Sn2GeSi (Pm); SevenNet-0 (machine-learned potential); arithmetic mean of the Voigt and Reuss shear moduli 14.71 GPa; Young's modulus (Voigt–Reuss–Hill average) 40.00 GPa
4H-ZnS (P63mc), started as P63mc; PBEsol; total-energy difference E − E_R3m 0.47 meV per atom
In<sub>2</sub>AsBi (P-4m2, No. 115), on the lattice of In2AsSb; r2SCAN; electronic DOS in a window of about ±0.2 eV centered on the Fermi energy 0.384 states/eV per atom; ⟨v<sub>F</sub>⟩ 10.44 10⁵ m/s
SnTaSe2Te2 (Cm); PBE (remark: doubtful: the average over energy may be far from the value at the Fermi level itself, and can even change the other way); electronic DOS in a window of about ±0.4 eV centered on the Fermi energy 0.592 states/eV per atom
MgZnO2 (Cm); rigid-ion Morse (force field); bulk modulus K 134 GPa
CdZn<sub>3</sub>O<sub>4</sub> (P3m1, No. 156); PBE; cell volume per atom 13.5 Å³ per atom
Ta2Se5 (I4/mmm); r2SCAN+rVV10 (remark: doubtful: it includes the strain energy of another functional's geometry); formation energy per atom -0.26 eV atom⁻¹
TaZr<sub>2</sub>C<sub>2</sub>Si (P3m1, No. 156); PET-OMat-S (machine-learned potential); cell volume per atom 14.4 Å³ per atom
Ta<sub>3</sub>W<sub>2</sub>N<sub>5</sub> (Amm2, No. 38); rSCAN; electronic DOS in a window of about ±0.2 eV centered on the Fermi energy 0.344 states/eV per atom
Eu2Pd2Sn (P4/mbm); PBE+U; cell volume per atom 25.1 Å³ per atom
Ba<sub>2</sub>ZrTiO<sub>6</sub> (Fm-3m, No. 225); PBEsol (remark: doubtful: it includes the strain energy of another functional's geometry); total-energy difference E − E_P4/mmm -18.48 meV per atom
HfZrGe<sub>2</sub>O<sub>8</sub> (C222, No. 21); r2SCAN; calculated bandgap 3.69 eV
LuGa2AlO6 (R3); PBEsol; formation energy per atom -2.67 eV atom⁻¹
B2AlSb3 (Imm2); PBE; cell volume per atom 22.1 Å³ per atom
Ga<sub>4</sub>PAs<sub>3</sub> (Amm2, No. 38); GFN1-xTB (tight binding) (remark: without LO-TO splitting); highest optical phonon frequency at Γ 293 cm-1
CaF2 (Fm-3m), +0.5% biaxial strain in the (001) plane; PBE; electron effective mass m* 0.55 mₑ
TiCoNiSi<sub>3</sub> (R3m, No. 160), +1% biaxial strain in the (0001) plane; revTPSS; electronic DOS in a window of about ±0.2 eV centered on the Fermi energy 0.467 states/eV per atom
Hf<sub>5</sub>CrN<sub>6</sub> (P4/mmm, No. 123); PBE; electronic DOS in a window of about ±0.4 eV centered on the Fermi energy 0.313 states/eV per atom; spin polarisation of the electronic states near the Fermi level 5.99 %; largest atomic spin magnetic moment 3.036 μ_B
Mo<sub>7</sub>CrN<sub>8</sub> (P3m1, No. 156), +3.6% biaxial strain in the (0001) plane, other dimensions held; SevenNet-l3i5 (machine-learned potential); strain energy 45.91 meV per atom; half-trace of the in-plane stress tensor (compression negative) 19.42 GPa
GaSe, two-dimensional crystal, -1% biaxial strain in its plane; PET-OMat-S (machine-learned potential); strain energy 1.796 meV per atom; average in-plane stress (tensile positive) -0.927 N/m
TaSSe, sheet, +2% biaxial strain in its plane; PBE (remark: doubtful); work function Φ 5.75 eV
Ga<sub>3</sub>AlN<sub>2</sub>As<sub>2</sub> (P3m1, No. 156), at 7.5 GPa; PBE; cell volume per atom 16.0 Å³ per atom
Mg2Nb2CrO8 (C2/c); r2SCAN; total magnetic moment per atom 0.00 μB per atom
ZrGeSi<sub>2</sub>O<sub>8</sub> (P1, No. 1); PBE (remark: doubtful: it includes the strain energy of another functional's geometry); formation energy per atom -2.59 eV atom⁻¹